Simulation summary

With optB88-vdW, we obtain for monoclinic C4H9Cl2F3O3PSeSb [P2_1/c, No. 14] (in the unit cell of C4H9Cl2F3O3PSSb) a hole effective mass (harmonic mean over directions) of 3.316 m_0.
Calculations on tetragonal Sr3Pb2O7 (strontium lead oxide) [I4/mmm, No. 139] with DFT-r2SCAN (remark: doubtful: two programs disagree under PBEsol) yield a hole effective mass (harmonic mean over directions) of 0.932 m_0.
With r²SCAN+rVV10, we obtain for monoclinic SeSn2Te [Cm, No. 8] (under uniaxial strain of +1% in the [100] direction, other dimensions fixed) a hole effective mass (harmonic mean over directions) of 0.178 m_0, a strain energy of 0.460 meV per atom and a uniaxial stress σ (positive in tension) of 0.525 GPa.
With SCAN+rVV10, we obtain for monoclinic C7H6N2 [P2_1, No. 4] (at 1 GPa) (remark: doubtful) a hole effective mass (harmonic mean over directions) of 5.170 m_0.
With DFT-r2SCAN, we obtain for rhombohedral CCdN2 [R-3m, No. 166] ((0001) plane strained biaxially by -0.8%) (remark: doubtful) a hole effective mass (harmonic mean over directions) of 0.846 m_0.
Calculations on KTlAu2I4 [I222] (-3.6% biaxial strain in the (010) plane, other dimensions held) with DFT-r2SCAN yield a hole effective mass (harmonic mean over directions) of 3.555 m_0, a strain energy of 9.169 meV per atom and a mean in-plane stress σ∥ (positive = tensile) of -1.133 GPa.
Calculations on rhombohedral Sc2Se3 (scandium selenide) [R-3, No. 148] with DFT-r2SCAN yield a hole effective mass (harmonic mean over directions) of 0.352 m_0.
With r²SCAN+D3(BJ), we obtain for tetragonal Bi2CuNaO2S2 [P-4m2, No. 115] a hole effective mass (harmonic mean over directions) of 0.952 m_0 and a median optical excitation energy of 4.835 eV.